When HfTi3O8 (P2/c) (double counting: following, bands: r2scan, kelvin: 600) is calculated with r2SCAN+DMFT at 600 K with no U on the anions, paramagnetic, the paramagnet's largest lasting local moment along one axis by DMFT is 0.02 μB and the largest instantaneous local moment along one axis by DMFT is 1.24 μB.
We ran PBEsol+DMFT at 600 K with no U on the anions, paramagnetic on Li4Ti9O20 (I41/a) (double counting: following, bands: pbesol, kelvin: 600) and found that its paramagnet's largest lasting local moment along one axis by DMFT is 0.07 μB and its largest instantaneous local moment along one axis by DMFT is 1.30 μB.
We ran r2SCAN+DMFT at 600 K, paramagnetic on orthorhombic MgVO3 (Cmcm) and found that its paramagnet's largest lasting local moment along one axis by DMFT is 1.01 μB.
When monoclinic Na2CuF4 (P21/c) (double counting: following, bands: r2scan, kelvin: 600) is calculated with r2SCAN+DMFT at 600 K with no U on the anions, paramagnetic, the paramagnet's largest lasting local moment along one axis by DMFT is 0.86 μB and the largest instantaneous local moment along one axis by DMFT is 0.93 μB.
We ran r2SCAN+DMFT at 600 K, paramagnetic on tetragonal CrGeO4 (I41md) (double counting: following, kelvin: 600) and found that its paramagnet's largest lasting local moment along one axis by DMFT is 2.00 μB.
We ran r2SCAN+DMFT at 600 K, paramagnetic on orthorhombic TbCrSe3 (Pnma) (double counting: following, kelvin: 600) (remark: 4f moments left out) and found that its paramagnet's largest lasting local moment along one axis by DMFT is 3.16 μB and its largest instantaneous local moment along one axis by DMFT is 3.36 μB.